Simulation summary

Task: estimate the HSE06 on r2SCAN geometries result for a Ga atom (bonded to 5 O at 1.90 to 2.02 Å) in amorphous phase of InGaZnO4 (270 K/ps quench) (defect-free, quenched sample 6) (remark: such values missed their lab check; a learned potential made the glass).
Answer: ⁷¹Ga quadrupolar coupling constant C_Q 19.0 MHz